DFT results

The etch step (*O)2Si(OH)2 + HF(g) + H2O(g) → (*O)SiF(OH)2 + *OH + H2O(g) (HF breaking the Si-O back bond, with H2O as the proton's relay) on hydroxylated (0001) surface of α-quartz SiO2 with 9.7 geminal silanol groups nm⁻² (1.44 nm² surface cell) was studied in transition-state theory on RPBE//r2SCAN+rVV10 (remark: r2SCAN+rVV10 missed its lab check on barriers; the products lie above the transition state), where its log10 of the rate coefficient in s⁻¹ for crossing the activation barrier from the adsorbed state, 25 °C equals -22.1, its log10 of the rate coefficient in s⁻¹ for crossing the activation barrier from the adsorbed state, 250 °C equals -7.9 and its log10 of the rate coefficient in s⁻¹ for crossing the activation barrier from the adsorbed state, 600 °C equals -0.3.
The reaction SiH2Cl* → SiHCl* + H* (decomposition of an adsorbed fragment; the group's H moves to a surface Ge atom that is three or more bonds from its site, and its Si atom bonds to a surface Ge atom that is three or more bonds from its site) at the two atoms of one dimer (Ge-SiH2Cl and Ge-Cl) on otherwise clean Si(001)-2×1, with its top layer of Ge (2.36 nm² cell) was studied in transition-state theory on r2SCAN+rVV10 (remark: this method missed its lab check on barriers; a lower path may exist; a state with two lone dangling bonds may have a lower, spin-polarized form), where its base-10 logarithm of the barrier-crossing rate constant in s⁻¹ at 400 °C equals -4.6, its base-10 logarithm of the barrier-crossing rate constant in s⁻¹ at 600 °C equals -0.8, its base-10 logarithm of the barrier-crossing rate constant in s⁻¹ at 800 °C equals 1.6 and its base-10 logarithm of the barrier-crossing rate constant in s⁻¹ at 1000 °C equals 3.2.
Within transition-state theory on HSE06-D3(BJ)//r2SCAN+rVV10, the reaction GeH4(g) → GeH3* + H* (dissociative adsorption) at the two atoms of one dimer (bare Si and bare Si) on 2×1-reconstructed Si(001), otherwise Br-terminated (2.36 nm² surface cell) (remark: r2SCAN+rVV10 missed its lab check on barriers) is found to have a lg(k/s⁻¹), adsorbed state → TS, at 400 °C of 10.7, a lg(k/s⁻¹), adsorbed state → TS, at 600 °C of 11.1, a lg(k/s⁻¹), adsorbed state → TS, at 800 °C of 11.3 and a lg(k/s⁻¹), adsorbed state → TS, at 1000 °C of 11.5.
The reaction N-H* + Si2Cl6 → N-Si(SiCl3)Cl2* + HCl (first ligand exchange; SiCl3 = trichlorosilyl) on β-phase Si3N4(0001) with surface group densities of 6.0 nm⁻² (NH2) and 6.0 nm⁻² (NH) (1.50 nm² surface cell) was studied in transition-state theory on ωB97M-V//r2SCAN+rVV10 with a CCSD(T) cluster correction (remark: r2SCAN+rVV10 missed its lab check on barriers), where its lg(k/s⁻¹), adsorbed state → TS, at 300 °C equals 9.0 and its lg(k/s⁻¹), adsorbed state → TS, at 400 °C equals 9.6.
The etch step (*Ge)(*GeH)2GeH + H2O(g) + NH3(g) → (*Ge)(*GeH)2Ge(OH) + H2(g) + NH3(g) (H2O replacing H, with NH3 as the proton's relay) on Ge(110):H (1 H per top Ge) (1.36 nm² surface cell) was studied in transition-state theory on HSE06-D3(BJ)//r2SCAN+rVV10 (remark: r2SCAN+rVV10 missed its lab check on barriers), where its log₁₀[k(25 °C)/s⁻¹] for reaction from the adsorbed complex equals -15.5, its log₁₀[k(250 °C)/s⁻¹] for reaction from the adsorbed complex equals -4.7 and its log₁₀[k(600 °C)/s⁻¹] for reaction from the adsorbed complex equals 1.0.
The reaction C (second layer) + Si (top layer) → C (top layer) + Si (second layer) (direct exchange between the top two layers; the two bonded atoms swap places directly, with no adatom or vacancy to help) on clean Si(001)-2×1, strained by −3.0% in its plane (2.22 nm² cell) was studied in transition-state theory on RPBE//r2SCAN+rVV10 (remark: not checked against measurements; a bare dimer is flat rather than buckled in some state), where its base-10 logarithm of the barrier-crossing rate constant in s⁻¹ at 400 °C equals -7.2, its base-10 logarithm of the barrier-crossing rate constant in s⁻¹ at 600 °C equals -2.5, its base-10 logarithm of the barrier-crossing rate constant in s⁻¹ at 800 °C equals 0.4 and its base-10 logarithm of the barrier-crossing rate constant in s⁻¹ at 1000 °C equals 2.4.